Simulation summary

| compound | space group | theory | result | expt. |
|---|---|---|---|---|
| Mg6Mo2O9 | P-31m | HSE06 | calculated minimum vertical gap between the valence and conduction bands 3.68 eV; volumetric mass density 4.73 g/cm3 | - |
| Rb7LiGe6Si2 | No. 205 | HSE06 | calculated minimum vertical gap between the valence and conduction bands 1.95 eV | - |
| Na2TeI6 | No. 14 | HSE06 | calculated minimum vertical gap between the valence and conduction bands 2.49 eV; calculated Eg (with SOC) 1.94 eV | - |
| titanium niobium oxide TiNb2O5 | No. 2 | r²SCAN+U | calculated minimum vertical gap between the valence and conduction bands 0.91 eV | - |
| CsMoO3F | No. 100 | HSE06 | calculated minimum vertical gap between the valence and conduction bands 2.87 eV | - |
| magnesium iron oxide Mg5Fe2O8 | No. 164 | HSE06 | calculated minimum vertical gap between the valence and conduction bands 3.39 eV; volumetric mass density 3.79 g/cm3; signed distance to the hull of all other phases (positive above) 70 meV per atom | - |
| SrTiF6 | P2/c | HSE06 | calculated minimum vertical gap between the valence and conduction bands 6.90 eV | - |
| lithium manganese telluride Li2Mn2Te3 | No. 164 | HSE06 | calculated minimum vertical gap between the valence and conduction bands 2.92 eV | - |
| CoSn2O2F3 | P21/c | r²SCAN+U+rVV10 | calculated minimum vertical gap between the valence and conduction bands 2.32 eV | - |
| yttrium indium nitride Y3InN4 | No. 65 | HSE06 | calculated minimum vertical gap between the valence and conduction bands 1.90 eV | - |
| Rh2O3 | R-3c | HSE06 | calculated minimum vertical gap between the valence and conduction bands 2.71 eV | Rh2O3 (III, Pbca): band gap = 1.2 eV |
| Ti3Ni4Bi4 | I-42m | HSE06 | calculated minimum vertical gap between the valence and conduction bands 1.14 eV; calculated Eg (with SOC) 0.57 eV | - |